Task: estimate the HSE06 result for monoclinic Cd2ScNbO6 in P21/c.
Answer: calculated smallest direct gap 4.26 eV and calculated Eg^SOC 4.26 eV

Q: What does HSE06 give for trigonal Rb3LiTc2O8 in P-3m1?
A: The calculated smallest direct gap is 1.74 eV.

Q: What does r2SCAN+rVV10 give for monoclinic Tl2Cu2SnBr6 in C2/m?
A: The calculated smallest direct gap is 1.76 eV and the calculated Eg^SOC is 1.59 eV.

Q: What does HSE06 give for rhombohedral FrBiSe2 in R-3m?
A: The calculated smallest direct gap is 1.94 eV, the calculated Eg^SOC is 1.05 eV and the calculated Eg^dir (with SOC) is 1.34 eV.

Task: estimate the HSE06 result for hexagonal HgTiI3 in P-6c2.
Answer: calculated smallest direct gap 1.18 eV and calculated Eg^SOC 1.07 eV

Q: What does HSE06 give for monoclinic CsPmTiSe4 in P21/m (remark: 4f levels left out)?
A: The calculated smallest direct gap is 2.57 eV.

Q: What does HSE06 give for KPrSeS in R3m (remark: 4f levels left out)?
A: The calculated smallest direct gap is 3.35 eV.

Q: What does HSE06 give for triclinic Li2SrPaBr8 in P-1?
A: The calculated smallest direct gap is 3.26 eV.